Calculated properties

1. Ta2NbP3, (10-10) slab, approximately 10 Å in thickness, {11-20}-oriented in the parent hexagonal frame, titanium in place of the outermost tantalum: mBEEF average DOS within approximately ±0.2 eV of the Fermi level 0.624 states/eV per atom
2. monoclinic magnesium metavanadate [C2/m], Sn(V), 1 in every 12 substituted: HISS (remark: doubtful: a label or description may not fit the structure that was computed) computed maximum gap around the Fermi energy 2.939 eV, computed energy separation between the highest filled and lowest empty states 2.939 eV
3. monoclinic Ge3Bi12Si2Te19 [Cm], two dopants in close proximity: r2SCAN+rVV10 minimum Si–Si separation 2.372 Å
4. ullmannite-type IrSbSe [P213], Fe substituting for Ir, 1 in 8: DD-RSH-CAM computed maximum gap around the Fermi energy 0.642 eV, computed energy separation between the highest filled and lowest empty states 0.642 eV, net spin magnetic moment per cell 1 μ_B, max. atomic spin moment ms 2.430 μ_B
5. tetragonal La3Sn4Bi [I4/mcm], Pb(Sn), 1 in every 16 substituted: r2SCAN average DOS within approximately ±0.4 eV of the Fermi level 0.530 states/eV per atom
6. trigonal CaCu6Sb4 [P3], neutral V(Sb) (9-fold site), 33-atom simulation cell, with respect to the elemental phases: PET-OMat-S (machine-learned potential) energy of formation 1.17 eV
7. monoclinic InGaAsSb [Cm], neutral In(Sb) (next to 2 Ga and 2 In), 36-atom simulation cell, with respect to the elemental phases: GAM (remark: doubtful: it includes the strain energy of another functional's geometry) energy of formation 1.56 eV
8. tetragonal ordered CdSe0.6Te0.4(100) [I-4m2], t_film = 6.6 Å: PBEsol electron affinity (EA) 4.09 eV
9. cubic LuAlF6 [Fm-3m]: r2SCAN cell volume per atom 15.2 Å³/atom
10. orthorhombic Pt2Cu(100) [Cmcm], t_film = 7.5 Å: HSE06 average DOS within approximately ±0.2 eV of the Fermi level 0.577 states/eV per atom
11. Mg14NiSn [P-6m2]: LDA average DOS within approximately ±0.4 eV of the Fermi level 0.343 states/eV per atom
12. orthorhombic Hf4Zr11MoC8N8 [Fmm2]: r2SCAN+SOC average DOS within approximately ±0.4 eV of the Fermi level 0.253 states/eV per atom
13. cubic MnFeSi2 [Fm-3m], In(Si), 1 in every 16 substituted: PBEsol a 5.548 Å, mean distance between the dopant and its 8 nearest neighbours 2.500 Å, volumetric strain based on volume per atom 2.928 %
14. triclinic ordered Si0.75Ge0.25S2 [P1]: HSE06+D3(BJ) (remark: doubtful: it includes the strain energy of another functional's geometry) E_f -0.75 eV atom⁻¹
15. TaCrGaC [P-6m2], neutral H interstitial, 32-atom cell: r2SCAN+rVV10 average DOS within approximately ±0.4 eV of the Fermi level 0.398 states/eV per atom, spin polarisation of the electronic states near the Fermi level 25.40 %, net spin magnetic moment per cell 15.52 μ_B, max. atomic spin moment ms 1.968 μ_B
16. trigonal LiZrMn2Se6 [P-3m1]: r2SCAN average DOS within approximately ±0.4 eV of the Fermi level 0.302 states/eV per atom, spin polarisation of the electronic states near the Fermi level 91.07 %, max. atomic spin moment ms 3.779 μ_B
17. tetragonal YAsTe [P4/nmm], neutral V(Y), supercell size: 48 atoms: r2SCAN average nearest-neighbor outward relaxation at the defect site -0.104 Å, largest displacement of a host atom 0.246 Å
18. rhombohedral Ga6PAs5 [R3], neutral P(Ga) (site 1 of 4), 24-atom simulation cell, with respect to the elemental phases: PET-OMat-S (machine-learned potential) energy of formation 2.30 eV
19. orthorhombic LaCuHf2N4 [Cmcm], P(N) (next to 4 Hf), 1 in every 16 substituted: HSE06 computed maximum gap around the Fermi energy 1.016 eV, computed energy separation between the highest filled and lowest empty states 1.016 eV
20. rutile-type ruthenium dioxide, Mn(Ru), 1 in every 8 substituted: r2SCAN (remark: doubtful: the cells may be in different spin or electronic states, so their differences needn't come from the stated change) average DOS within approximately ±0.4 eV of the Fermi level 0.428 states/eV per atom, net spin magnetic moment per cell 0.970 μ_B
21. orthorhombic Mg3RhGa2 [Immm]: PET-MAD-S 1.6 (machine-learned potential) (remark: doubtful: it relaxed to a cell whose proportions differ from the given one's by over 8%) cell volume per atom 17.8 Å³/atom
22. InCu3O2 [Cmce], (110) surface, 11.4 Å film: r2SCAN computed Eg 0.47 eV
23. monoclinic La5Ir2O12 [C2/m]: HSE06 average DOS within approximately ±0.4 eV of the Fermi level 0.189 states/eV per atom
24. trigonal ordered Ge0.5Si2.5C [P3m1]: r2SCAN average DOS within approximately ±0.2 eV of the Fermi level 0.176 states/eV per atom